## KNaCo4Se4 in C2/m, #12, +0.75% biaxial strain parallel to (001)
PBE results
computed energy gap: 0.00 eV